Simulation summary

Formula, Symmetry, Theory, Average of the 3 shortest interatomic distances from the Te site [Å]
MoTe8TiZr2, P2/m, rev-vdW-DF2, 2.830